{"formula": "sulvanite-type copper tantalum selenide", "xc": "r2SCAN", "enthalpy of formation [eV per atom]": -0.60}
{"formula": "PaPd2Bi", "sg": "Fm-3m", "xc": "r2SCAN", "enthalpy of formation [eV per atom]": -0.49}
{"formula": "Cd2SbO2(PO4)", "sg": "Cmc21", "xc": "r2SCAN", "enthalpy of formation [eV per atom]": -1.82}
{"formula": "TbZrNi2Sb2", "sg": "P-4m2", "xc": "r2SCAN", "enthalpy of formation [eV per atom]": -0.85}